DFT results

Q: What does GW (G0W0@HSE06) give for NaInCl4 in I-4?
A: The computed Eg is 7.27 eV.